m-ZrO2 (001) slab in vacuum (P21/c, 8 cation layers), in-plane lattice: relaxed, reference area: as cut, surfaces: bare by r2SCAN on r2SCAN+rVV10 geometries (remark: not checked against measurements) → surface energy σ (mean of both faces) 1.44 J/m^2, energy difference E − E_m (m: bulk monoclinic P21/c phase) 302.6 meV per cation, size of the vacuum-level shift from one face to the other 0.00 eV
m-Hf0.5Zr0.5O2 (100) slab in vacuum (P21/c, 6 cation layers), Hf and Zr occupying alternate planes, +1.5% equibiaxial strain, adsorbate-free by PBEsol on r2SCAN+rVV10 geometries (remark: not checked against measurements) → surface energy σ (mean of both faces, relative to the equally strained crystal) 1.64 J/m^2, energy relative to the unstrained bulk monoclinic (P21/c) phase 502.6 meV per cation, bulk energy difference ΔE (equally strained parent crystal minus unstrained monoclinic P21/c) 19.5 meV per cation, size of the vacuum-level shift from one face to the other 0.00 eV
a free-standing (100) film of 6 cation layers cut from polar orthorhombic (Pca21) HfO2, polar axis c, at -1.5% biaxial strain, bare by r2SCAN on r2SCAN+rVV10 geometries (remark: not checked against measurements) → surface energy σ (mean of both faces, relative to the equally strained crystal) 1.72 J/m^2, energy relative to the unstrained bulk monoclinic (P21/c) phase 528.6 meV per cation, bulk energy difference ΔE (equally strained parent crystal minus unstrained monoclinic P21/c) 90.2 meV per cation, size of the vacuum-level shift from one face to the other 0.00 eV